Computed values

r2SCAN gives Ta₈SiGe₃ (No. 89) a density of 14.16 g/cm3, a mean nearest-neighbour distance of 2.615 Å, a lattice constant a of 6.193 Å, a c lattice constant of 5.179 Å and an average Ta-site bond length (5 nearest neighbors) of 2.694 Å.